Computed values

[DFT (r2SCAN)] B₂FeMn₂ (Cmmm): states at the Fermi level = 0.42 per eV per atom
[DFT (r2SCAN)] Co₁₃Ga₉ (C2/m): states at the Fermi level = 0.58 per eV per atom
[DFT (r2SCAN)] Fe₂Ge₂Ni (Pmma): states at the Fermi level = 0.69 per eV per atom
[r2SCAN+rVV10] CuTe₃ (R3̄m): states at the Fermi level = 0.49 per eV per atom
[r2SCAN+rVV10] AsBaBrYb (R3m): states at the Fermi level = 0.71 per eV per atom
[r2SCAN+rVV10] AgMg₂Se₄Sn (I4̄2m): states at the Fermi level = 0.31 per eV per atom
[DFT (r2SCAN)] ZrCuZn2 (F-43m): states at the Fermi level = 0.32 per eV per atom
[DFT (r2SCAN)] Ag15AuIn4 (P4/mmm): states at the Fermi level = 0.29 per eV per atom
[DFT (r2SCAN)] GaSrY (Cmcm): states at the Fermi level = 0.62 per eV per atom
[DFT (r2SCAN)] Ca₃Si₇Sr₂ (P6̄2m): states at the Fermi level = 0.24 per eV per atom
[DFT (r2SCAN)] Cr₆FeRh₅ (Immm): states at the Fermi level = 0.94 per eV per atom
[DFT (r2SCAN)] Sc12NbC7 (R-3): states at the Fermi level = 0.52 per eV per atom
[r2SCAN+rVV10] Ag₂BiCaSb (P4/nmm): states at the Fermi level = 0.21 per eV per atom
[DFT (r2SCAN)] Sc4CoNi2Cu (R-3m): states at the Fermi level = 0.51 per eV per atom
[DFT (r2SCAN)] BiNd₂O₂ (I4/mmm): states at the Fermi level = 0.14 per eV per atom
[DFT (r2SCAN)] TaFe4Al (F-43m): states at the Fermi level = 0.52 per eV per atom
[DFT (r2SCAN)] Ga₄La₃Ni₂ (C2/m): states at the Fermi level = 0.42 per eV per atom
[DFT (r2SCAN)] silver: states at the Fermi level = 0.26 per eV per atom
[DFT (r2SCAN)] AgAu₉Pd₂ (P4/mmm): states at the Fermi level = 0.35 per eV per atom
[DFT (r2SCAN)] GePdRhTi (I4̄m2): states at the Fermi level = 0.66 per eV per atom
[DFT (r2SCAN)] CuHf₄N₂ (Cmcm): states at the Fermi level = 0.36 per eV per atom
[DFT (r2SCAN)] AsBiSc₂Zr₂ (I4mm): states at the Fermi level = 1.00 per eV per atom
[DFT (r2SCAN)] AgAl₃Ba₂Ge₄ (P4̄m2): states at the Fermi level = 0.20 per eV per atom
[DFT (r2SCAN)] Al₂CuIr₂MnV₂ (P4̄m2): states at the Fermi level = 0.42 per eV per atom
[r2SCAN+rVV10] Bi₂In₆Pd (P6̄2m): states at the Fermi level = 0.39 per eV per atom
[DFT (r2SCAN)] Ti2Pd3Cu3 (R32): states at the Fermi level = 0.49 per eV per atom
[DFT (r2SCAN)] LaMgSrZn (F4̄3m): states at the Fermi level = 0.72 per eV per atom
[DFT (r2SCAN)] Ga₆HfMo (P4/mmm): states at the Fermi level = 0.35 per eV per atom
[DFT (r2SCAN)] PdRh₂Te₄ (C2/m): states at the Fermi level = 0.46 per eV per atom
[DFT (r2SCAN)] Ge₄Pt₄Sr₃ (Immm): states at the Fermi level = 0.39 per eV per atom
[DFT (r2SCAN)] IrMgRhSc (F4̄3m): states at the Fermi level = 0.40 per eV per atom
[DFT (r2SCAN)] ZrMn3Pd12 (P4/mmm): states at the Fermi level = 0.62 per eV per atom